Simulation summary

Crystal, Symmetry, Functional, Remark, Energy relative to the composition-weighted average of Ca5MgS6 and Ca5MgTe6 in their C2/m forms [meV atom⁻¹]
MgCa5TeS5, Cm, SG4, doubtful: it includes the strain energy of another functional's geometry, 36.14